Crystal; Space group; Functional; Result
triclinic PoCl6F2; P-1, no. 2; r2SCAN+rVV10; cell volume per atom 24 Å³/atom
monoclinic CsGaTe2; C2/c, no. 15; DFT-HSE06; "computed minimum vertical gap between the valence and conduction bands 2.29 eV; computed band gap with SOC 2.09 eV; computed smallest direct gap including spin–orbit coupling (SOC) 2.09 eV"